Calculated properties

At the r²SCAN level, trigonal TlGdMo2O8 (thallium gadolinium molybdenum oxide) (space group P-3m1) shows a formation energy per atom of -2.39 eV atom⁻¹.
At the r²SCAN level, Eu2OCl3 (space group C2/m) shows a formation energy per atom of -2.85 eV atom⁻¹.
According to r2SCAN+U, tetragonal YUSi2O8 (space group I-4m2) has a formation energy per atom of -3.44 eV atom⁻¹.
According to r²SCAN, monoclinic Mg-Pt-Zn compound Mg8PtZn2 (space group C2/m) has a formation energy per atom of -0.24 eV atom⁻¹.